Relaxed structures from a DFT study of one NH3 molecule in amorphous GeSe2

They can include metastable forms, forms that only their symmetry keeps from distorting, and reference structures, such as a clean host or a free molecule. Many lattices were held, and may come from another functional. Learned potentials proposed many of the starting structures, and made any amorphous part.

A cell of the film with one added NH3 (34 Ge, 3 H, 1 N and 68 Se atoms), relaxed in r2SCAN+rVV10:
106
Lattice="14.7423 -0.069 0.022 -0.0664 14.4732 -0.4924 0.0221 -0.4959 14.7514" pbc="T T T"
Se 14.54 10.139 -0.191
Se 5.029 13.631 -0.22
Se 5.653 3.041 -0.068
Se 2.607 5.676 0.305
Se 10.466 1.777 0.589
Se 6.267 6.501 0.6
Se 3.612 9.813 0.714
Ge 7.002 12.665 0.666
Se 2.454 1.843 0.975
Se 10.124 5.856 1.091
Ge 4.77 1.294 1.29
Ge 1.447 10.485 1.461
Ge 4.268 6.279 1.867
Ge 10.202 3.668 2.015
Se 6.412 10.801 2.047
Ge 7.958 5.772 2.119
Se 8.496 13.767 2.159
Se 1.945 12.681 2.275
Se 13.035 11.798 2.6
Ge 3.441 8.456 2.66
Se 8.018 3.564 2.959
Se 1.111 8.784 3.097
Se 9.988 10.24 3.152
Ge 8.145 11.718 3.337
Se 5.477 1.333 3.502
Se 12.051 3.466 3.462
Ge 0.01 13.118 3.58
Se 4.806 4.952 3.747
Se 7.942 7.452 3.749
Ge 3.236 0.68 4.237
Se 14.343 0.91 4.24
Se 11.829 7.338 4.301
Ge 11.456 11.62 4.354
H 3.171 3.324 4.501
Se 4.755 8.967 4.59
Se 10.726 13.867 4.711
N 2.765 2.574 5.076
H 1.745 2.664 5.065
Ge 11.761 5.121 5.127
Ge 4.756 6.711 5.375
Se 7.43 11.851 5.588
Se 3.992 13.888 5.683
Ge 8.387 6.589 5.89
Se 0.135 12.668 5.921
H 3.07 2.699 6.047
Se 13.849 4.712 6.241
Ge 8.843 13.641 6.174
Se 7.722 1.227 6.257
Ge 11.263 8.472 6.331
Se 9.802 4.721 6.409
Se 12.219 10.637 6.381
Ge 14.429 0.437 6.589
Se 2.767 6.331 6.563
Se 8.993 8.657 6.847
Se 6.356 6.028 6.99
Ge 5.625 0.66 7.387
Se 1.616 1.121 7.742
Se 12.523 1.25 7.747
Se 12.579 7.667 8.14
Ge 13.51 3.366 8.15
Se 4.697 2.711 8.373
Se 9.774 13.286 8.356
Se 4.939 9.218 8.462
Se 6.069 13.539 8.518
Ge 3.271 7.507 8.59
Se 1.077 3.266 8.742
Se 1.057 8.308 8.791
Se 2.545 12.12 9.137
Se 8.504 2.391 9.24
Se 9.009 6.134 9.595
Ge 11.38 6.279 9.638
Ge 8.118 0.114 9.818
Se 12.332 4.154 10.032
Ge 4.025 10.589 10.179
Se 3.776 6.033 10.322
Se 8.835 9.91 10.397
Ge 1.389 5.409 10.601
Se 0.178 0.144 10.821
Ge 4.323 2.456 10.771
Ge 2.162 13.612 10.959
Ge 0.973 8.775 11.12
Se 14.098 10.463 11.075
Ge 9.373 7.788 11.291
Se 5.692 11.899 11.262
Ge 7.985 2.643 11.522
Se 11.687 1.03 11.746
Se 5.971 3.912 11.694
Se 11.648 7.364 11.752
Se 4.273 0.36 11.895
Se 2.319 3.22 11.988
Se 3.095 9.384 11.978
Ge 7.248 10.363 12.1
Se 7.965 0.353 12.186
Se 0.422 6.872 12.373
Se 9.344 4.061 12.818
Se 6.227 8.342 12.779
Ge 13.689 0.412 12.858
Ge -0.034 11.573 13.074
Se 2.042 12.716 13.147
Ge 11.048 2.558 13.427
Se 8.331 7.474 13.376
Se 8.537 11.532 13.692
Se 12.964 3.935 13.784
Se 13.065 13.046 13.783
Ge 3.376 3.052 14.303
Se 14.296 2.132 14.468

A cell of the film with one added NH3 (34 Ge, 3 H, 1 N and 68 Se atoms), relaxed in r2SCAN+rVV10:
106
Lattice="14.7423 -0.069 0.022 -0.0664 14.4732 -0.4924 0.0221 -0.4959 14.7514" pbc="T T T"
Se 14.581 10.023 -0.182
Se 4.899 13.615 -0.023
Se 5.631 2.955 0.242
Se 2.702 5.679 0.239
Se 10.643 1.907 0.823
Se 6.189 6.461 0.814
Se 3.619 9.723 0.824
Ge 6.866 12.669 0.872
Se 2.343 1.824 1.143
Se 10.095 5.977 1.238
Ge 1.471 10.516 1.482
Ge 4.635 1.235 1.57
Ge 4.141 6.187 2.076
Ge 10.314 3.828 2.208
Se 1.904 12.76 2.185
Ge 7.933 5.817 2.293
Se 6.305 10.838 2.293
Se 8.319 13.871 2.315
H 0.777 5.806 2.71
Se 13.012 11.633 2.7
Ge 3.332 8.389 2.792
Se 8.137 3.624 3.173
Se 1.039 8.923 3.194
Se 9.901 10.391 3.341
H 1.633 4.575 3.381
N 1.515 5.591 3.381
Ge 14.636 13.188 3.387
Se 13.918 0.909 3.48
Ge 8.039 11.829 3.531
Se 12.261 3.867 3.586
Se 5.216 1.321 3.813
Se 4.819 4.811 3.881
Se 7.942 7.566 3.857
H 1.148 5.822 4.306
Ge 11.416 11.814 4.44
Se 11.852 7.74 4.47
Ge 2.973 0.621 4.585
Se 4.666 8.901 4.707
Se 10.68 14.071 4.766
Ge 11.852 5.509 5.244
Ge 4.842 6.63 5.43
Ge 14.672 1.211 5.745
Se 0.212 13.415 5.708
Se 1.859 2.594 5.799
Se 7.388 11.984 5.789
Ge 8.459 6.777 6.005
Se 3.818 13.824 5.991
Ge 8.839 13.77 6.285
Se 7.612 1.301 6.44
Se 13.903 5.561 6.434
Se 9.919 4.948 6.494
Ge 11.281 8.8 6.542
Se 12.154 11.009 6.558
Se 2.929 6.114 6.694
Se 8.978 8.859 6.983
Se 6.462 6.094 7.08
Se 12.954 1.832 7.276
Ge 5.536 0.594 7.56
Ge 13.734 3.904 8.09
Se 9.821 13.435 8.445
Se 4.502 2.598 8.525
Ge 3.286 7.446 8.611
Se 12.379 8.165 8.565
Se 1.112 8.337 8.644
Se 5.024 9.087 8.671
Se 6.07 13.531 8.726
Se 1.249 3.809 8.839
Se 2.579 12.02 9.234
Se 8.366 2.465 9.374
Se 8.974 6.216 9.73
Ge 11.343 6.388 9.764
Ge 8.117 0.163 9.939
Se 12.19 4.188 9.852
Ge 3.995 10.459 10.331
Se 3.825 6.027 10.442
Se 8.851 9.953 10.658
Se 0.233 0.106 10.82
Ge 1.677 5.119 10.814
Ge 4.415 2.36 10.885
Ge 0.918 8.669 10.969
Ge 2.179 13.534 11.028
Se 14.026 10.328 11.083
Ge 9.336 7.795 11.491
Se 5.579 11.799 11.482
Ge 8.003 2.651 11.691
Se 11.671 1.032 11.854
Se 5.946 3.839 11.961
Se 0.185 6.588 11.963
Se 11.597 7.29 11.969
Se 4.242 0.323 12.104
Se 2.346 3.054 12.097
Se 2.933 9.23 12.065
Se 8.021 0.352 12.317
Ge 7.205 10.335 12.323
Ge 13.717 0.373 12.853
Se 6.182 8.3 12.936
Se 9.398 4.067 12.953
Ge 14.7 11.378 13.094
Se 2.009 12.633 13.203
Se 8.256 7.377 13.536
Ge 11.12 2.582 13.561
Se 13.045 12.955 13.697
Se 13.09 3.914 13.769
Se 8.433 11.539 13.926
Se 14.355 2.074 14.474
Ge 3.39 2.977 14.506

A cell of the film with one added NH3 (34 Ge, 3 H, 1 N and 68 Se atoms), relaxed in r2SCAN+rVV10:
106
Lattice="14.7423 -0.069 0.022 -0.0664 14.4732 -0.4924 0.0221 -0.4959 14.7514" pbc="T T T"
Se 4.947 13.562 -0.099
Se 5.579 2.917 0.219
Se 2.525 5.553 0.364
Se 10.529 1.818 0.628
Se 6.157 6.432 0.699
Se 3.702 9.692 0.715
Ge 6.864 12.57 0.845
Se 2.323 1.68 1.094
Se 10.034 5.896 1.143
Ge 1.506 10.492 1.202
Ge 4.625 1.159 1.536
Se 1.892 12.744 1.923
Ge 4.144 6.201 1.973
Ge 10.224 3.716 2.057
Ge 7.887 5.745 2.192
Se 6.282 10.778 2.311
Se 8.349 13.766 2.263
Se 13.023 11.555 2.521
Ge 3.275 8.406 2.7
Se 0.972 8.99 2.947
Se 8.049 3.539 3.047
Se 9.926 10.276 3.242
Ge 14.673 13.075 3.233
Se 12.165 3.676 3.423
Se 13.939 0.809 3.465
Ge 8.078 11.73 3.494
Se 7.842 7.5 3.746
Se 5.221 1.257 3.772
Se 4.617 4.788 3.799
Se 11.889 7.557 4.318
Ge 11.476 11.686 4.308
Ge 3.006 0.484 4.568
Se 4.48 8.826 4.738
Se 10.756 13.944 4.691
Ge 11.854 5.321 5.096
Ge 4.808 6.553 5.397
N 0.962 8.001 5.463
H -0.024 8.193 5.631
Se 0.297 13.186 5.559
Ge 14.712 1.003 5.737
Se 1.88 2.406 5.824
H 1.509 8.784 5.814
Se 7.475 11.881 5.764
Ge 8.494 6.718 5.871
Se 3.907 13.683 5.944
H 1.229 7.165 5.98
Se 13.953 5.135 6.199
Ge 8.923 13.679 6.227
Se 7.666 1.193 6.372
Se 9.907 4.85 6.352
Ge 11.356 8.653 6.381
Se 12.303 10.831 6.38
Se 3.138 5.767 6.867
Se 9.072 8.78 6.856
Se 6.518 6.043 6.966
Se 13.03 1.528 7.35
Ge 5.601 0.479 7.522
Ge 13.722 3.684 8.032
Se 12.553 7.91 8.303
Se 9.924 13.388 8.385
Se 4.54 2.485 8.477
Se 1.226 8.213 8.639
Ge 3.379 7.269 8.682
Se 5.095 8.931 8.686
Se 6.157 13.411 8.679
Se 1.241 3.711 8.822
Se 2.658 11.925 9.121
Se 8.378 2.367 9.3
Se 9.01 6.167 9.553
Ge 11.378 6.308 9.613
Se 12.148 4.077 9.744
Ge 8.188 0.068 9.887
Ge 4.03 10.37 10.279
Se 0.269 0.042 10.637
Se 3.793 5.92 10.582
Se 8.828 9.897 10.573
Ge 4.433 2.289 10.843
Ge 1.624 5.01 10.826
Se 14.079 10.257 10.846
Ge 0.958 8.582 10.944
Ge 2.207 13.471 10.883
Ge 9.338 7.721 11.337
Se 5.587 11.724 11.453
Ge 8.028 2.566 11.615
Se 11.71 1.008 11.664
Se 11.607 7.258 11.802
Se 5.982 3.752 11.917
Se 0.153 6.527 11.945
Se 4.268 0.233 12.014
Se 2.349 2.946 12.086
Se 2.942 9.226 12.055
Se 8.085 0.273 12.266
Ge 7.199 10.237 12.268
Ge 13.728 0.281 12.665
Se 9.484 4.032 12.749
Se 6.168 8.18 12.784
Ge 14.676 11.327 12.861
Se 1.946 12.636 13.067
Ge 11.146 2.51 13.41
Se 8.238 7.233 13.361
Se 12.969 12.848 13.434
Se 13.133 3.796 13.713
Se 8.43 11.375 13.916
Se 14.629 9.477 14.32
Se 14.344 1.904 14.373
Ge 3.325 2.9 14.519
